First-principles data

We ran HSE06 on a Si-site vacancy close to the SiO<sub>2</sub>/4H-SiC interface, model 3 with SiO<sub>2</sub> on both polar faces (0.6 Å into the 4H-SiC from interface 1, the Si face, (0001), of 4H-SiC against SiO2, at a site bonded to 3 C + 1 O) (remark: one site in one model; the defect moves or rebonds away from this site; includes a wider rearrangement of the stack; its rebonding leaves an atom further out short of a bond; a broken-symmetry spin state; this method missed its lab check; includes rebonding) and found that its Franck–Condon level for +1 → +2 above the valence band top of 4H-SiC is 0.52 eV, its E(q = +2, geometry of q = +1) − E(q = +2, relaxed geometry) is 0.82 eV and its offset ΔQ of the potential energy minima in the configuration coordinate diagram, +2/+1 is 12.1 amu^½ Å.